DFT results

Calculations on Hf₃Pd₅ [P4/mmm] with r2SCAN+D3(BJ)-ATM yield an electronic density of states near the Fermi level (within about 0.2 eV) of 0.468 states/eV per atom.
With DFT-r2SCAN, we obtain for a (112̄0)-oriented Hf₂CoCuGe₂ surface [P3m1] (8.1 Å thick) an electronic density of states near the Fermi level (within about 0.2 eV) of 0.526 states/eV per atom.
With DFT-HSE06, we obtain for the (10-10) surface of beta-Cr2N [P-31m] (12.3 Å film) an electronic density of states near the Fermi level (within about 0.2 eV) of 0.463 states/eV per atom.
With DFT-PBEsol, we obtain for a (010)-oriented SnSi₃CGe₃ surface [Amm2] (8.2 Å thick) an electronic density of states near the Fermi level (within about 0.2 eV) of 0.383 states/eV per atom.